Calculations on an O atom (bonded to 2 In and 2 Zn; 3.19 Å from the defect) at interstitial H (charge -1; as a hydroxyl; nearest metals Zn at 2.5 Å, Ga at 2.8 Å, In at 2.9 Å, Zn at 3.0 Å and Ga at 3.1 Å) in a-InGaZnO$_{4}$ (cooling rate 270 K/ps) with LAK on r2SCAN geometries (remark: such values missed their lab check; a learned potential made the glass; metals trap two of the electrons, and in HSE06 such forms are almost never as stable as charge +1; includes a lasting rearrangement of the glass) yield a NQCC C_Q for ¹⁷O of 1.47 MHz.